First-principles data

With revTPSS, we obtain for NbAuAl₂ (space group P4/mmm) a mean atomic volume of 16 Å3/atom.
Calculations on SnGe4 (space group R3m) (-1.6% uniaxial strain along [0001]) with DFT-r2SCAN yield a mean transverse normal strain of 0.290 %.
With rVV10, we obtain for CoPb2I6 (space group C2/m) (remark: without LO-TO splitting) a highest phonon wavenumber at q = 0 (without LO–TO splitting) of 147 1/cm.
Calculations on WVTe₄ (space group R3m) with r2SCAN+rVV10 yield a density of 7.934 g/cc, a mean nearest-neighbour distance of 2.714 Å, a cell length a of 3.574 Å, a length of lattice vector c of 42.30 Å and an average distance from the V site to its 6 nearest neighbors of 2.700 Å.
Calculations on W2N (space group P63/mmc) with MS2 yield a N(E) within ~0.2 eV of EF of 0.605 states/eV per atom.
With r2SCAN+D3(BJ)-ATM, we obtain for ZnSiSb₂ (space group I4̄2d) a direction-averaged hole mass mh (harmonic mean) of 0.131 mₑ.
Calculations on SrGaH₅ (space group F4̄3m) (in the unit cell of BaGaH₅) with DFT-HSE06 (remark: doubtful: two programs disagree under PBEsol) yield a lowest Γ-point phonon frequency excluding acoustic modes (imaginary reported as negative) of -50.86 1/cm.
Calculations on Pb₂GeSn (space group P4̄m2) with DFT (LDA) yield a formation enthalpy of 0.2 eV per atom.